Calculated properties

Task: estimate the HSE06 hybrid DFT result for antisite Ga on the N sublattice (Ga_N) in hexagonal GaN (ground-state configuration in each charge state) (remark: not checked against measurements).
Answer: relaxation volume in charge state -1 with the Fermi level at the valence band maximum 19.9 Å3, relaxation volume in charge state -1 with the Fermi level at the conduction band minimum 13.8 Å3, dΔE_f/dε for (001) in-plane biaxial strain (positive in tension), q = -1, εF = 0 at the VBM -299 meV/%, rate of change of the formation energy with uniaxial-stress tensile strain along [100], q = -1, Fermi energy at the valence band edge, lowest value over orientations -149 meV/% and max ∂E_form/∂ε for [100] uniaxial stress, tension positive, maximum taken over orientations, charge state q = -1, εF = VBM -78 meV/%

Q: What does rev-vdW-DF2//r2SCAN+rVV10 give for the reaction SiH2Cl2(g) → SiH2Cl* + Cl* (dissociative adsorption; the two halves go to the two atoms of one dimer) at whichever two nearby dimer atoms give the lowest path (bare Si and bare Si) on clean Si(001)-2×1, strained by −1.5% in its plane (2.29 nm² cell) (remark: r2SCAN+rVV10 missed its lab check on barriers)?
A: The ΔE‡ (from the adsorbed state) is 0.12 eV, the ETS relative to separated reactants is -0.32 eV, the Ea,rev is 1.82 eV and the overall barrier height, largest energy difference between any state and a later, higher one is 0.12 eV.